First-principles data

With r²SCAN, we obtain for the (112) surface of WMoCo2B2 in Pmn21 (no spin) a surface energy of 3.41 J/m2.

With r²SCAN, we obtain for Na2ReO4 in Fd-3m an average volume per atom of 13.4 Å³ per atom.

With r2SCAN+rVV10, we obtain for CsY3Hf2Zr2N8 in R-3m a formation energy of -1.85 eV atom⁻¹.

With HSE06, we obtain for Ge3Te2O12 in P-6 an average volume per atom of 19.1 Å³ per atom.